DFT results

Formula	Symmetry	Theory	Remark	net magnetic moment μ [μ_B/atom]
rhombohedral SrCaP2Se6	R3, #146	HSEsol	-	0.00
orthorhombic RbMnZrF7	Cmcm, #63	r²SCAN	the magnetic order is undecided	0.00
rhombohedral NaCuZnTe2	R3m, #160	r²SCAN	-	0.00
β-CdC2O4	-	r²SCAN	-	0.00
orthorhombic YMnPt	Imma, #74	r²SCAN	-	0.00
cubic Li6AlMoO7F	F-43m, #216	r²SCAN	-	0.00
orthorhombic CrHfS3	Pna21, #33	r²SCAN	-	0.00
D1a WNi4	-	r²SCAN	-	0.00
C40 CrSi2	-	PBE	-	0.00
orthorhombic Ba2GdCu4O8	Cmmm, #65	r²SCAN	-	0.47
LiAsH2	P-421m	r²SCAN	-	0.00
Ni2F5	P-1	r2SCAN+U	-	0.00
tetragonal Yb3VO5	P4/ncc, #130	r2SCAN+U	-	0.11
orthorhombic Li3Sc3Ni2Sn3	Imm2, #44	r²SCAN	-	0.00
tetragonal InGaN2	I-42d, #122	r²SCAN	-	0.00
CrVO4-type AlPO4	-	r2SCAN+rVV10	-	0.00
anti-CdI2-type W2C	-	r2SCAN+rVV10	-	0.00
scheelite-type CaMoO4	I41/a, #88	r²SCAN	-	0.00
monoclinic Na(NH3)NH2	Cm, #8	r²SCAN	-	0.00
monoclinic K2ZnBr4	P21/m, #11	r2SCAN+rVV10	-	0.00
monoclinic LiTi2V2O6	C2/m, #12	r²SCAN	-	0.00
cubic Fe3Co4Ge	Im-3m, #229	PBE	-	1.80
tetragonal BaPdSi2O6	I4/mmm, #139	r2SCAN+rVV10	-	0.00
tetragonal Na3W2Mo2O13	I4/mmm, #139	PBEsol	-	0.00